Simulation summary

crystal & case & functional & remark & nuclear quadrupole coupling constant C_Q of ¹⁷O [MHz] \\
\hline
melt-quenched amorphous InGaZnO$_{4}$ (quench rate 3 K/ps) & O atom (bonded to 3 Ga; 2.97 Å from the defect) at an O vacancy holding one H (charge +1; as H on metal; the missing O was bonded to 1 In and 2 Ga; nearest metals Ga at 1.5 Å, Ga at 2.0 Å, In at 2.5 Å, In at 3.2 Å and Ga at 3.6 Å) & HSE06 on r²SCAN geometries & such values missed their lab check; a learned potential made the glass; includes a lasting rearrangement of the glass & 6.40 \\